## amorphous Si3N4 with 4.3×10¹⁴ cm⁻² NH2 and 4.3×10¹⁴ cm⁻² NH, reaction [C6H4N3]* + HfCp(NMe2)3 → NMe2* + [C6H4N3]Hf(C5H5)(NMe2)2 (HfCp(NMe2)3 = (cyclopentadienyl)tris(dimethylamido)hafnium) at a full inhibitor layer of benzotriazole (bound by benzotriazole + NH2* → C6H4N3* + NH3; 3.4 per nm²), supercell area 1.16 nm², p_gas = 10 Pa
transition-state theory on optB88-vdW//r2SCAN+rVV10 results
remark: not checked against measurements; from a constrained structure, not a true saddle; its edge-sharing tetrahedra may be unusually reactive; one patch of a glass that a learned potential made; the slab has a lower form; with estimated vibrations
Arrhenius activation energy for reaction from the adsorbed state (250 °C): 4.94 eV
log10 k_fwd (k_fwd in s⁻¹, adsorbed reactant) at 250 °C: -36.6
log10 of the reaction probability per impingement at T = 250 °C: -47.1

## a-SiO2 with a surface OH coverage of 4.1 per nm², reaction O-H* + MoO2Cl2 → O-MoO2Cl* + HCl at a full inhibitor layer of trimethoxy(propyl)silane (bound by Si(nPr)(OMe)3 + H* → SiC5H13O2* + CH4O; 2.8 per nm²), supercell area 1.45 nm², p_gas = 10 Pa
transition-state theory on r2SCAN+rVV10 results
remark: not checked against measurements; one patch of a glass that a learned potential made; the slab has a lower form; with estimated vibrations
Arrhenius activation energy for reaction from the adsorbed state (400 °C): 1.21 eV
log10 of the prefactor of the reaction from the adsorbed state in s⁻¹ at 400 °C: 11.4
log10 k_fwd (k_fwd in s⁻¹, adsorbed reactant) at 400 °C: 2.3
log10 of the reverse rate constant in s⁻¹ at 400 °C: 12.6
log10 of the reaction probability per impingement at T = 400 °C: -12.0

## a-HfO2 with a surface OH coverage of 6.7 per nm², reaction [C4H7O2]* + HfCp(NMe2)3 → NMe2* + [C4H7O2]Hf(C5H5)(NMe2)2* (HfCp(NMe2)3 = (cyclopentadienyl)tris(dimethylamido)hafnium) at a full inhibitor layer of butanoic acid (bound by nPrCOOH + OH* → C4H7O2* + H2O; 5.0 per nm²), supercell area 1.19 nm², p_gas = 10 Pa
transition-state theory on ωB97M-V//r2SCAN+rVV10 results
remark: not checked against measurements; from a constrained structure, not a true saddle; one patch of a glass that a learned potential made; with estimated vibrations
Arrhenius activation energy for reaction from the adsorbed state (250 °C): 3.69 eV
log10 k_fwd (k_fwd in s⁻¹, adsorbed reactant) at 250 °C: -27.4
log10 of the reaction probability per impingement at T = 250 °C: -38.3

## bare noncrystalline Al2O3, reaction HfCl4 → HfCl3* + Cl*, supercell area 1.11 nm², p_gas = 10 Pa
transition-state theory on rev-vdW-DF2//r2SCAN+rVV10 results
remark: this method missed its lab check on sticking probabilities; one patch of a glass that a learned potential made
Arrhenius activation energy for reaction from the adsorbed state (250 °C): 0.45 eV
log10 k_fwd (k_fwd in s⁻¹, adsorbed reactant) at 250 °C: 7.8
log10 of the reverse rate constant in s⁻¹ at 250 °C: 6.2
log10 of the one-way (forward) rate per site in s⁻¹ at 250 °C, with no reverse reaction: 4.1

## bare Ru(0001), reaction Ta(NMe2)5 → C10H29N5Ta* + H* (by C-H scission; Ta(NMe2)5 = pentakis(dimethylamido)tantalum) at a full inhibitor layer of acetic acid (bound by AcOH → C2H3O2* + ½ H2; 7.6 per nm²), less one molecule per cell,, 1.57 nm² cell, gas at 10 Pa
transition-state theory on optB88-vdW//r2SCAN+rVV10 results
remark: not checked against measurements; with estimated vibrations
Arrhenius activation energy for reaction from the adsorbed state (250 °C): 1.85 eV
log10 k_fwd (k_fwd in s⁻¹, adsorbed reactant) at 250 °C: -8.3
log10 of the reaction probability per impingement at T = 250 °C: -21.2

## clean W(110) surface, reaction HfCp2Cl2 → C10H9Cl2Hf* + H* (by C-H scission; HfCp2Cl2 = dichlorobis(cyclopentadienyl)hafnium) at a full inhibitor layer of (dimethylamino)trimethylsilane (bound by SiMe3(NMe2) → SiC5H14N* + ½ H2; 2.0 per nm²), supercell area 1.48 nm², p_gas = 10 Pa
transition-state theory on optB88-vdW//r2SCAN+rVV10 results
remark: not checked against measurements; from a constrained structure, not a true saddle; the inhibitors move aside, over an unknown barrier; the top may be a constrained point on the way into the layer; with estimated vibrations
Arrhenius activation energy for reaction from the adsorbed state (250 °C): 0.61 eV
log10 k_fwd (k_fwd in s⁻¹, adsorbed reactant) at 250 °C: 6.2
log10 of the reverse rate constant in s⁻¹ at 250 °C: 3.7
log10 of the reaction probability per impingement at T = 250 °C: -6.3